DFT results

- ordered ZnS$_{0.5}$Te$_{0.5}$ (P3m1): DFT (PBEsol) average volume per atom 23.5 A^3/atom